With DFT (PBE), we obtain for orthorhombic Ni2LaSiGe (space group Fmm2, no. 42) an E_mix (ref. LaNi2Ge2 and LaNi2Si2, both I4/mmm) of 0.946 meV/atom.